Calculated properties

amorphous In-Ga-Zn oxide (In:Ga:Zn = 1:3:6), O atom (neighbours Zn at 1.91 Å (which has 4 O), In at 2.09 Å (5 O), In at 2.10 Å (5 O); 1.72 Å from the defect) at an O vacancy (charge +2; the missing O was bonded to 3 In and 1 Zn; nearest metals Zn at 2.4 Å, In at 2.4 Å, In at 2.5 Å, In at 2.7 Å and In at 2.9 Å), 1 eV broadening, energy scale calibrated to ZnO's measured peak | r²SCAN with half a core hole (remark: such values missed their lab check; a learned potential made the glass; includes a lasting rearrangement of the glass) | O K-edge absorption onset at a cross section of 0.25 Mb: 531.11 eV | normalized first moment of the O K-edge XAS spectrum over 528–548 eV: 538.59 eV | X-ray absorption peak energy E$_p$ (O K edge, 1st of 3 peaks): 533.6 eV | O K-edge absorption peak energy (2nd of 3 peaks): 538.6 eV | energy of the 3rd of 3 peaks in the O K-edge XAS spectrum: 540.9 eV